Relaxed structures from a DFT study of the reaction IrCl(CO)3* → Ir(CO)3* + Cl* on Al/Ir-terminated IrAl(110) precovered with 5.9 CH3 per nm²

They can include metastable forms and reference structures, such as a clean host or a free molecule. Learned potentials proposed many of the starting structures, and made any amorphous part.

A slab (Al32C6H18Ir32), relaxed in rev-vdW-DF2 with the first 32 atoms held:
88
Lattice="10.4141 0 0 -3.4714 9.8185 0 0 0 25" pbc="T T F"
Ir 0.868 1.227 6
Al 3.471 1.227 6
Ir 6.075 1.227 6
Al 8.678 1.227 6
Al 0 3.682 6
Ir 2.603 3.682 6
Al 5.207 3.682 6
Ir 7.81 3.682 6
Ir -0.868 6.136 6
Al 1.736 6.136 6
Ir 4.339 6.136 6
Al 6.943 6.136 6
Al -1.736 8.591 6
Ir 0.868 8.591 6
Al 3.471 8.591 6
Ir 6.075 8.591 6
Al 0 0 8.126
Ir 2.603 0 8.126
Al 5.207 0 8.126
Ir 7.81 0 8.126
Ir -0.868 2.455 8.126
Al 1.736 2.455 8.126
Ir 4.339 2.455 8.126
Al 6.943 2.455 8.126
Al -1.736 4.909 8.126
Ir 0.868 4.909 8.126
Al 3.471 4.909 8.126
Ir 6.075 4.909 8.126
Ir -2.603 7.364 8.126
Al 0 7.364 8.126
Ir 2.603 7.364 8.126
Al 5.207 7.364 8.126
Ir 0.888 1.217 10.209
Ir 6.096 1.216 10.198
Ir 2.567 3.712 10.202
Al 5.207 3.682 10.245
Ir 7.848 3.652 10.202
Ir -0.889 6.147 10.209
Ir 4.318 6.147 10.198
Ir 0.869 8.595 10.211
Ir 6.074 8.588 10.211
Al 3.482 1.244 10.289
Al 8.691 1.219 10.311
Al 0 3.682 10.306
Al 1.723 6.144 10.311
Al 6.932 6.119 10.29
Al -1.736 8.591 10.328
Al 3.471 8.591 10.31
Ir 4.384 2.489 12.264
Ir 6.029 4.875 12.265
Ir 2.628 0.044 12.421
Al 5.22 0.023 12.428
Ir -0.857 2.453 12.393
Al 1.764 2.477 12.422
Ir 0.857 4.911 12.392
Al 8.649 4.888 12.422
Al 5.194 7.34 12.428
Ir 7.786 7.32 12.421
Al -0.014 7.377 12.407
Ir 2.577 7.379 12.393
Al -3.458 9.805 12.406
Ir 4.365 9.803 12.394
Al 6.953 2.455 12.48
Al 3.461 4.909 12.48
C 7.398 0.304 14.5
C -0.353 2.116 14.48
C 0.351 5.251 14.479
C 3.023 7.051 14.497
C 2.718 0.135 14.584
C 7.691 7.234 14.584
H 9.966 1.071 14.81
H 7.482 1.35 14.83
H 0.641 2.47 14.793
H -0.643 4.899 14.793
H 2.939 6.004 14.825
H 0.447 6.296 14.808
H 4.009 7.415 14.819
H 2.941 9.756 14.824
H 3.251 1.033 14.923
H 7.16 6.335 14.924
H 1.708 0.141 15.012
H 9.319 2.701 15.041
H 1.093 4.666 15.041
H -1.713 7.231 15.013
H 7.166 8.114 14.983
H -0.23 9.073 14.985
H 2.267 7.628 15.051
H 4.684 9.545 15.051
